| crystal | space group | case | theory | remark | surface energy [J/m^2] |
|---|---|---|---|---|---|
| Ba2AuSi | R3m | (11-20) surface, 6.7 Å film | r²SCAN+SOC | doubtful: it includes the strain energy of another functional's geometry | 0.5 |
| vanadium platinum nitride (V3PtN) | C2/m, #12 | (1 0 0) slab, thickness t = 4.4 Å | PET-OMat-S (machine-learned potential) | - | 2.4 |